Simulation summary

B₄O₃N₂ (space group P1) by r2SCAN+rVV10 => density 2.37 g/cm³, energy above competing phases 48 meV/atom, cohesive energy 6.83 eV/atom
manganese iron silicide MnFeSi₄ (space group Cmce) by r2SCAN => computed least direct gap 0.68 eV
palladium sulfide PdS₂ (space group C2/c), temperature: 600, bands: hse06, doping: 19 by Boltzmann transport with scattering in proportion to the density of states (r2SCAN's bands fitted to HSE06's, with spin-orbit coupling) => Seebeck coefficient with 10¹⁹ electrons per cm³ at 600 K, with scattering in proportion to the density of states -269 μV/K, Seebeck coefficient with 10¹⁹ holes per cm³ at 600 K, with scattering in proportion to the density of states 430 μV/K
barium aluminum tin telluride Ba₂Al₆SnTe₁₂ (space group C2) by r2SCAN => bulk modulus 20 GPa
AlSi4As (space group P3m1) by HSE06 with spin-orbit coupling where it matters, at 300 K => density-of-states mass of the electrons in HSE06 1.46 mₑ
Ba₆PtGeBi (space group P6̄) by r2SCAN => volume 38.9 Å³ per atom
thorium iridium antimonide ThIrSb (space group P6₃mc) by r2SCAN => net magnetic moment 0.00 μB per atom
calcite-type GaBO₃ by r2SCAN => formation energy -2.34 eV per atom
TiTaRe₂ intermetallic (space group R3̄m), (112̄3) face by r2SCAN => surface energy 3.54 J/m²
Cr₅PoTe₄ (space group I4/m) by r2SCAN => density 6.76 g/cm³, energy above competing phases 54 meV/atom, cohesive energy 3.17 eV/atom, states at Fermi level 0.36 per eV per atom
tin selenide SnSe₂ (space group R3̄m), carriers: electrons by HSE06 (remark: or more) => least vertical distance from the electrons' band to the next, near its edge, in HSE06 3 eV
lead titanium tin oxide Pb₇Ti₄Sn₃O₂₁ (space group R3) by r2SCAN => formation energy -2.11 eV per atom
AlSnF5 (space group P21/c) by HSE06, on the structure from r2SCAN, of the electrons alone, at long wavelengths => birefringence in HSE06 0.023, refractive index in HSE06 1.581
copper beryllium gallium oxide CuBe₃GaO₅ (space group R3m) by r2SCAN => computed band gap 2.54 eV
vanadium sulfide V₅S₈ (space group C2/m) by r2SCAN => volume 17.4 Å³ per atom
Mg2AlSiB4 (space group P-6m2) by r2SCAN => ratio of the second-greatest to the greatest of the three principal plasma energies 1, share of sunlight that a flat surface absorbs 33 %, transmittance of daylight through a film 10 nm thick 33 %, plasmonic quality −ε1/ε2 at 633 nm 0.48, reflectance at 633 nm 70 %, contrast of the reflectance between polarisations at 633 nm 22 points
PbTeO₃ (space group P4₁) by G0W0 from r2SCAN (with r2SCAN's spin-orbit coupling added) => computed least direct gap by G0W0 with spin-orbit coupling 4.40 eV, computed excess of the least direct gap over the band gap by G0W0 with spin-orbit coupling 0.21 eV
Nd2BiTe4 (space group Imma) by r2SCAN+rVV10 => contrast of the reflectance between polarisations at 633 nm 24 points, mean ε2 of the transitions between bands from 800 to 2500 nm 1.6, mean absorption of a small sphere in water from 700 to 1350 nm 17.3 μm² per μm³, mean absorption of a small sphere in water from 400 to 700 nm 17.3 μm² per μm³
Mg₂NiGa intermetallic (space group P6₃/mmc) by r2SCAN => volume 16.5 Å³ per atom
sodium aluminum arsenide Na₃AlAs₂ (space group P2₁/c), temperature: 300 by Boltzmann equation in PET-MAD, on a structure that the potential relaxed and DFT didn't => share of the lattice thermal conductivity that is tunnelling between modes at 300 K by the Boltzmann equation in a learned potential 23.42 %, share of the heat-carrying phonons' scattering that is by four-phonon collisions at 300 K by the Boltzmann equation in a learned potential 9.5 %, free path beyond which half of the heat is carried at 300 K by the Boltzmann equation in a learned potential 12.3 nm, lattice thermal conductivity along a at 300 K by the Boltzmann equation in a learned potential 1.13 W/(m K), lattice thermal conductivity along b at 300 K by the Boltzmann equation in a learned potential 1.28 W/(m K), lattice thermal conductivity along c at 300 K by the Boltzmann equation in a learned potential 1.09 W/(m K)
bismuth niobium oxide BiNbO₄ (space group P2/c) by r2SCAN+rVV10 => bulk modulus 143 GPa
La2Ti4O11 (space group R3c) by r2SCAN => density 5.58 g/cm³, energy above competing phases 71 meV/atom, cohesive energy 6.87 eV/atom
strontium rhodium gallium silicide SrRhGa₄Si₂ (space group P4/mmm) by r2SCAN => density 5.88 g/cm³, energy above competing phases 90 meV/atom, cohesive energy 3.92 eV/atom, states at Fermi level 0.28 per eV per atom
thallium lead fluoride TlPbF₃ (space group Pm3̄m) by HSE06 with spin-orbit coupling where it matters => mean electron effective mass 0.92 electron masses